OFR2 predicts that SnRb<sub>2</sub>Se<sub>2</sub>O<sub>8</sub> in No. 166 has a volume of 15.9 Å³ per atom.
MACE-MPA-0 (machine-learned potential) gives Au<sub>2</sub>InSb in No. 2 a volume of 22.8 Å³ per atom.